{"formula": "YAlB₂N₄", "sg": "Pm, No. 6", "xc": "PET-OMat-S (machine-learned potential)", "remark": "doubtful: the cell is unstable against strain in DFT", "Hill-averaged shear modulus GH [GPa]": 45.27, "VRH-averaged elastic modulus E [GPa]": 124.4, "ν (Hill average)": 0.374, "vL (polycrystal) [km s⁻¹]": 7.703, "vt (polycrystal) [km s⁻¹]": 3.456, "Debye temperature (elastic) [K]": 528.4}
{"formula": "ScInN₂", "sg": "R3̄m, No. 166", "xc": "GGA-PBEsol", "Hill-averaged shear modulus GH [GPa]": 110.2, "VRH-averaged elastic modulus E [GPa]": 278.5, "stiffness matrix element C11 [GPa]": 384.6, "stiffness matrix element C12 [GPa]": 114.1, "stiffness matrix element C13 [GPa]": 102.3}
{"formula": "Zn₂PbAs", "sg": "Pm, No. 6", "xc": "MACE-MPA-0 (machine-learned potential)", "remark": "doubtful", "Hill-averaged shear modulus GH [GPa]": 5.78, "VRH-averaged elastic modulus E [GPa]": 16.68, "ν (Hill average)": 0.442, "vL (polycrystal) [km s⁻¹]": 2.661, "vt (polycrystal) [km s⁻¹]": 0.861, "Debye temperature (elastic) [K]": 104.2}
{"formula": "TiPtSi", "sg": "Pnma", "case": "on the lattice of ZrPtSi", "xc": "SevenNet-l3i5 (machine-learned potential)", "Hill-averaged shear modulus GH [GPa]": 31.63, "VRH-averaged elastic modulus E [GPa]": 84.99}
{"formula": "L12 Cu₃Ag", "sg": "Pm3̄m, No. 221", "xc": "PET-OMat-S (machine-learned potential)", "Hill-averaged shear modulus GH [GPa]": 38.22, "VRH-averaged elastic modulus E [GPa]": 104.0, "stiffness matrix element C11 [GPa]": 150.5, "stiffness matrix element C12 [GPa]": 110.0, "stiffness matrix element C44 [GPa]": 58.35, "ν (Hill average)": 0.360}
{"formula": "MgCd2Zn2O5", "sg": "R3m", "xc": "MACE-MPA-0 (machine-learned potential)", "Hill-averaged shear modulus GH [GPa]": 27.99, "VRH-averaged elastic modulus E [GPa]": 76.96, "stiffness matrix element C11 [GPa]": 147.4, "stiffness matrix element C12 [GPa]": 73.21, "stiffness matrix element C13 [GPa]": 72.40, "stiffness matrix element C33 [GPa]": 200.5}
{"formula": "Cd₄Zn₃Se₇", "sg": "Imm2, No. 44", "xc": "PET-OMAD-S+D3(BJ) (machine-learned potential)", "Hill-averaged shear modulus GH [GPa]": 18.91, "VRH-averaged elastic modulus E [GPa]": 51.29, "ν (Hill average)": 0.356, "vL (polycrystal) [km s⁻¹]": 3.837, "vt (polycrystal) [km s⁻¹]": 1.812, "Debye temperature (elastic) [K]": 208.5}
{"formula": "SrV2O6", "sg": "Fm-3m", "xc": "PET-MAD-S 1.6+D3(BJ) (machine-learned potential)", "Hill-averaged shear modulus GH [GPa]": 134.2, "VRH-averaged elastic modulus E [GPa]": 331.6, "stiffness matrix element C11 [GPa]": 425.9, "stiffness matrix element C12 [GPa]": 100.4, "stiffness matrix element C44 [GPa]": 117.9, "ν (Hill average)": 0.235}
{"formula": "IrO₂", "sg": "Pa3̄, No. 205", "xc": "MACE-MPA-0 (machine-learned potential)", "Hill-averaged shear modulus GH [GPa]": 120.1, "VRH-averaged elastic modulus E [GPa]": 312.6, "E − E_rutile [meV per atom]": 82.02, "ν (Hill average)": 0.301, "vL (polycrystal) [km s⁻¹]": 5.885, "vt (polycrystal) [km s⁻¹]": 3.139}
{"formula": "Ge9Si", "sg": "R3m", "xc": "GGA-PBE", "Hill-averaged shear modulus GH [GPa]": 44.99, "VRH-averaged elastic modulus E [GPa]": 107.9, "stiffness matrix element C11 [GPa]": 123.9, "stiffness matrix element C12 [GPa]": 30.07, "stiffness matrix element C13 [GPa]": 24.91, "stiffness matrix element C33 [GPa]": 130.5}
{"formula": "WMoN₂", "sg": "P3̄m1, No. 164", "xc": "MACE-MPA-0 (machine-learned potential)", "Hill-averaged shear modulus GH [GPa]": 221.3, "VRH-averaged elastic modulus E [GPa]": 570.6, "stiffness matrix element C11 [GPa]": 727.1, "stiffness matrix element C12 [GPa]": 348.9, "stiffness matrix element C13 [GPa]": 242.9, "stiffness matrix element C33 [GPa]": 938.3}
{"formula": "lonsdaleite Ge", "case": "initial structure: lonsdaleite", "xc": "GFN1-xTB (tight binding)", "Hill-averaged shear modulus GH [GPa]": 30.97, "VRH-averaged elastic modulus E [GPa]": 80.97, "stiffness matrix element C11 [GPa]": 114.9, "stiffness matrix element C12 [GPa]": 55.04, "stiffness matrix element C13 [GPa]": 40.38, "stiffness matrix element C33 [GPa]": 128.4, "experimental value": "Ge (Fd-3m): Young's modulus 131.6 GPa (isotropic aggregate from single-crystal data); Ge (diamond cubic, Fd-3m): shear modulus 52 GPa (300 K, square root of c44(c11-c12)/2 from single-crystal constants)"}
{"formula": "MnZrO3", "sg": "R3c", "xc": "MACE-MPA-0 (machine-learned potential)", "remark": "not the ground state", "Hill-averaged shear modulus GH [GPa]": 57.62, "VRH-averaged elastic modulus E [GPa]": 154.5, "stiffness matrix element C11 [GPa]": 259.6, "stiffness matrix element C12 [GPa]": 141.4, "stiffness matrix element C13 [GPa]": 113.4, "stiffness matrix element C33 [GPa]": 215.0}
{"formula": "FeCo₂Pt", "sg": "C2/m, No. 12", "xc": "EAM (force field)", "Hill-averaged shear modulus GH [GPa]": 78.70, "VRH-averaged elastic modulus E [GPa]": 213.3, "ν (Hill average)": 0.355, "vL (polycrystal) [km s⁻¹]": 5.139, "vt (polycrystal) [km s⁻¹]": 2.436, "Debye temperature (elastic) [K]": 361.0}
{"formula": "MoTaAs₃", "sg": "C2/m, No. 12", "xc": "PET-MAD-S 1.6 (machine-learned potential)", "Hill-averaged shear modulus GH [GPa]": 72.13, "VRH-averaged elastic modulus E [GPa]": 176.9}
{"formula": "Hf3GeO8", "sg": "P2/m", "xc": "MACE-MPA-0 (machine-learned potential)", "Hill-averaged shear modulus GH [GPa]": 98.89, "VRH-averaged elastic modulus E [GPa]": 254.7, "ν (Hill average)": 0.288, "vL (polycrystal) [km s⁻¹]": 6.240, "vt (polycrystal) [km s⁻¹]": 3.408, "Debye temperature (elastic) [K]": 494.7}
{"formula": "wurtzite ZnTe", "sg": "P63mc", "xc": "GGA-PBEsol", "Hill-averaged shear modulus GH [GPa]": 23.71, "VRH-averaged elastic modulus E [GPa]": 61.46, "stiffness matrix element C11 [GPa]": 84.27, "stiffness matrix element C12 [GPa]": 37.37, "stiffness matrix element C13 [GPa]": 27.17, "stiffness matrix element C33 [GPa]": 99.84, "experimental value": "ZnTe (F-43m): shear modulus 23.5 GPa, Young's modulus 61.1 GPa"}
{"formula": "Hf₃Zr₂N₅", "sg": "I4/mmm, No. 139", "xc": "MACE-MPA-0 (machine-learned potential)", "Hill-averaged shear modulus GH [GPa]": 126.8, "VRH-averaged elastic modulus E [GPa]": 328.5, "stiffness matrix element C11 [GPa]": 427.7, "stiffness matrix element C12 [GPa]": 218.4, "stiffness matrix element C13 [GPa]": 154.0, "stiffness matrix element C33 [GPa]": 498.0}
{"formula": "CoPt2NiSi4", "sg": "Pm", "xc": "MACE-MPA-0 (machine-learned potential)", "Hill-averaged shear modulus GH [GPa]": 77.70, "VRH-averaged elastic modulus E [GPa]": 204.1}
{"formula": "cubic ScN", "xc": "r²SCAN", "Hill-averaged shear modulus GH [GPa]": 168.6, "VRH-averaged elastic modulus E [GPa]": 400.4, "stiffness matrix element C11 [GPa]": 419.3, "stiffness matrix element C12 [GPa]": 110.5, "stiffness matrix element C44 [GPa]": 178.8}
{"formula": "cubic CdF₂", "xc": "GGA-PBE", "Hill-averaged shear modulus GH [GPa]": 27.05, "VRH-averaged elastic modulus E [GPa]": 74.03, "stiffness matrix element C11 [GPa]": 163.2, "stiffness matrix element C12 [GPa]": 59.11, "stiffness matrix element C44 [GPa]": 16.90, "experimental value": "shear modulus 33 GPa, C11 184 GPa (fluorite, single crystal, 295 K), C12 66.2 GPa (fluorite, single crystal, 295 K), C44 22 GPa (fluorite, single crystal, 295 K)"}
{"formula": "Ti3CN2", "sg": "Immm", "xc": "GFN1-xTB (tight binding)", "Hill-averaged shear modulus GH [GPa]": 118.0, "VRH-averaged elastic modulus E [GPa]": 305.4, "ν (Hill average)": 0.294, "vL (polycrystal) [km s⁻¹]": 8.662, "vt (polycrystal) [km s⁻¹]": 4.676, "Debye temperature (elastic) [K]": 735.9}
{"formula": "Sn4HfGe3", "sg": "P3m1", "xc": "SevenNet-l3i5 (machine-learned potential)", "Hill-averaged shear modulus GH [GPa]": 8.88, "VRH-averaged elastic modulus E [GPa]": 25.28, "stiffness matrix element C11 [GPa]": 64.17, "stiffness matrix element C12 [GPa]": 41.38, "stiffness matrix element C13 [GPa]": 52.32, "stiffness matrix element C33 [GPa]": 101.2}
{"formula": "Li6MnCl8", "sg": "Fm-3m", "xc": "MACE-MPA-0 (machine-learned potential)", "Hill-averaged shear modulus GH [GPa]": 19.13, "VRH-averaged elastic modulus E [GPa]": 48.37, "stiffness matrix element C11 [GPa]": 53.76, "stiffness matrix element C12 [GPa]": 24.47, "stiffness matrix element C44 [GPa]": 22.87, "ν (Hill average)": 0.265}
{"formula": "B1 InN", "xc": "GFN1-xTB (tight binding)", "Hill-averaged shear modulus GH [GPa]": 73.59, "VRH-averaged elastic modulus E [GPa]": 185.1, "ΔE relative to the WZ phase [meV per atom]": 126.1, "ν (Hill average)": 0.257, "vL (polycrystal) [km s⁻¹]": 5.492, "vt (polycrystal) [km s⁻¹]": 3.140}
{"formula": "Ni2CuSb", "sg": "Fm-3m", "xc": "PET-OMat-S (machine-learned potential)", "Hill-averaged shear modulus GH [GPa]": 25.75, "VRH-averaged elastic modulus E [GPa]": 72.98, "stiffness matrix element C11 [GPa]": 149.8, "stiffness matrix element C12 [GPa]": 144.8, "stiffness matrix element C44 [GPa]": 74.32, "ν (Hill average)": 0.417}
{"formula": "NaCu₃OS", "sg": "R3m, No. 160", "xc": "MACE-MPA-0 (machine-learned potential)", "Hill-averaged shear modulus GH [GPa]": 4.89, "VRH-averaged elastic modulus E [GPa]": 14.17, "stiffness matrix element C11 [GPa]": 48.87, "stiffness matrix element C12 [GPa]": 39.97, "stiffness matrix element C13 [GPa]": 43.07, "stiffness matrix element C33 [GPa]": 62.07}
{"formula": "TiFe₂Co₂Ni₇", "sg": "P4̄m2, No. 115", "xc": "MACE-MPA-0 (machine-learned potential)", "Hill-averaged shear modulus GH [GPa]": 101.0, "VRH-averaged elastic modulus E [GPa]": 259.4, "stiffness matrix element C11 [GPa]": 289.4, "stiffness matrix element C12 [GPa]": 145.2, "stiffness matrix element C13 [GPa]": 161.9, "stiffness matrix element C33 [GPa]": 294.0}
{"formula": "TiVCu3In3", "sg": "P4mm", "xc": "SevenNet-0 (machine-learned potential)", "remark": "doubtful: it relaxed to a cell whose proportions differ from the given one's by over 8%", "Hill-averaged shear modulus GH [GPa]": 19.07, "VRH-averaged elastic modulus E [GPa]": 53.58, "stiffness matrix element C11 [GPa]": 129.6, "stiffness matrix element C12 [GPa]": 69.91, "stiffness matrix element C13 [GPa]": 82.30, "stiffness matrix element C33 [GPa]": 114.5}
{"formula": "MgZnO₂", "sg": "R3m, No. 160", "xc": "rigid-ion Morse (force field)", "Hill-averaged shear modulus GH [GPa]": 33.74, "VRH-averaged elastic modulus E [GPa]": 93.45, "stiffness matrix element C11 [GPa]": 203.1, "stiffness matrix element C12 [GPa]": 110.2, "stiffness matrix element C13 [GPa]": 93.14, "stiffness matrix element C33 [GPa]": 219.8}
{"formula": "CsCl-type TiCu", "xc": "PET-OMat-S (machine-learned potential)", "Hill-averaged shear modulus GH [GPa]": 36.82, "VRH-averaged elastic modulus E [GPa]": 100.4, "stiffness matrix element C11 [GPa]": 143.7, "stiffness matrix element C12 [GPa]": 113.0, "stiffness matrix element C44 [GPa]": 65.20, "experimental value": "TiCu (amorphous): Young's modulus 98.6 GPa"}
{"formula": "rutile-type SiO₂", "xc": "PET-OMat-S (machine-learned potential)", "Hill-averaged shear modulus GH [GPa]": 198.1, "VRH-averaged elastic modulus E [GPa]": 476.0, "stiffness matrix element C11 [GPa]": 377.1, "stiffness matrix element C12 [GPa]": 161.5, "stiffness matrix element C13 [GPa]": 178.7, "stiffness matrix element C33 [GPa]": 687.7, "experimental value": "shear modulus 220.3 GPa (stishovite), Young's modulus 536.16 GPa (stishovite, 298 K, isotropic aggregate average from single-crystal elastic constants), C11 453 GPa (stishovite (rutile structure), 298 K), C12 211 GPa (stishovite (rutile structure), 298 K), C13 203 GPa (stishovite (rutile structure), 298 K), C33 776 GPa (stishovite (rutile structure), 298 K)"}